Calculated properties

crystal & theory & remark & lowest-energy-site energy with respect to an adatom on the pristine monolayer [eV] & ΔE$_{TS}$ for passing through the sheet (ref. adatom on pristine sheet) [eV] \\
\hline
lone aluminum atom on a free-standing one-layer 1T-ZrS$_2$ membrane with one missing S atom in the top face & HSE06+rVV10 on r2SCAN+rVV10 geometries & the same calculation in r2SCAN+rVV10 missed its lab check & -0.25 & 1.57 \\